{"formula": "Cu₃Ba₂S₅", "sg": "Cmmm", "xc": "r2SCAN meta-GGA", "remark": "without LO-TO splitting", "highest optical phonon frequency at Γ [1/cm]": 350}
{"formula": "CaMg₃O₄", "sg": "Pmmm", "xc": "r2SCAN meta-GGA", "remark": "without LO-TO splitting", "highest optical phonon frequency at Γ [1/cm]": 610}